DFT results

BaSrPdAl [R3m], (11-20) surface, 11.0 Å film by DFT (LDA) => work function 2.91 eV
Ti6C5O [C2/m], (010) surface plane, t_film = 9.1 Å by DFT-HSE06 => work function 4.02 eV
La3Ni3Ge2, film, in (001) orientation,, ≈8-Å-thick layer with the outermost La substituted by Y, indices in the ordered crystal's lattice basis by DFT-HSE06 => work function 4.15 eV
RbPdF6, film, in (11-20) orientation,, ≈8-Å-thick layer with the outermost F substituted by Br, indices in the ordered crystal's lattice basis by DFT-HSE06 => work function 6.50 eV